Simulation summary

gaseous GeH(OMe)2, name: hydridodimethoxogermanium by ωB97M-V//ωB97X-D3(BJ) (remark: not checked against measurements) → ionisation energy (vertical) 8.18 eV, IE_ad 7.03 eV, vertical first electron affinity 1.19 eV, adiabatic electron affinity (EA_a) 2.15 eV, vertical detachment energy (VDE) of the anion 2.77 eV